DFT results

When Au2MnRhS4 (space group P2/c, No. 13) (2 + 2 superlattice) is calculated with r2SCAN, the total magnetic moment per atom is 0.49 Bohr magnetons per atom.
When SrLi2O2 (space group I4_1/amd, No. 141) is calculated with rSCAN, the effective mass of electrons is 0.47 m_e.
We ran SCAN on cubic perovskite SrSiO3 and found that its E_onset (α = 10 μm⁻¹) is 7.456 eV, its optical reflectance for 589 nm light is 10.06 %, its n(589 nm) is 1.929, its Im(ñ) at 589 nm is 0.000, its n(193 nm) is 2.154 and its Im(ñ) at 193 nm is 0.105. As measured, SrSiO3 (amorphous) has a refractive index of 1.633 (at 589 nm).
We ran PBEsol on Y10BC (space group P2_1/m, No. 11) (2 + 2 superlattice) and found that its density of states within about 0.4 eV of the Fermi energy is 1.326 states/eV per atom.
When U2SbAsSe2 (space group P2_1/m, No. 11) (2 + 2 superlattice) is calculated with HSE06, the density of states within about 0.4 eV of the Fermi energy is 0.352 states/eV per atom, the spin polarization near the Fermi level is 53.10 % and the largest on-site spin moment is 2.490 Bohr magnetons.
We ran PBEsol+DMFT on Ti2MoCo (space group P4/mmm, No. 123) and found that its maximum long-time d-shell magnetic moment in the paramagnetic phase is 0.229 Bohr magnetons, its largest instantaneous d-shell magnetic moment is 1.750 Bohr magnetons and its quasiparticle mass enhancement factor m*/mb is 1.280.
We ran r2SCAN on BiSbNb2O8 (space group Cm) (1 + 1 superlattice) and found that its heat of formation is -2.31 eV/atom.
We ran HSE06 on V5Pt (space group Cmmm, No. 65) and found that its computed band-gap energy is 0.00 eV.
When Ru2Co2Cu2AlGa (space group P4mm, No. 99) (1 + 1 superlattice) is calculated with PBEsol, the total magnetic moment per atom is 0.42 Bohr magnetons per atom.
We ran vdW-DF-cx on Sr2Mg4CuAu (space group Amm2) (1 + 1 superlattice) and found that its density of states within about 0.4 eV of the Fermi energy is 0.552 states/eV per atom.
We ran HSE06 on ScAgCuGa (space group F-43m, No. 216) and found that its density of states within about 0.4 eV of the Fermi energy is 0.278 states/eV per atom, its Voigt–Reuss–Hill shear modulus is 28.22 GPa, its VRH Young's modulus is 77.47 GPa, its elastic stiffness c11 is 116.4 GPa, its elastic stiffness c12 is 93.69 GPa and its elastic stiffness c44 is 50.99 GPa.
We ran r2SCAN on MnCo3Ga2 (space group Cmmm, No. 65) and found that its density of states within about 0.4 eV of the Fermi energy is 0.640 states/eV per atom, its spin polarization near the Fermi level is 4.56 % and its largest on-site spin moment is 3.265 Bohr magnetons.